Computed values

Crystal	Space group	Theory	Theoretical density [g/cm³]	Signed distance to the hull of all other phases (positive above) [meV/atom]	Cohesive energy [eV per atom]	measured
monoclinic Ta2O5	#5	r2SCAN+rVV10	9.61	401	7.15	Ta2O5 (phase not stated): density = 8.2 g/cm³ (given as specific gravity), cohesive energy = 7.16 eV per atom (atomization enthalpy at 298 K, from measured heats, thermochemical cycle)
Heusler Co2FeSi	-	r²SCAN	7.63	-43	5.11	-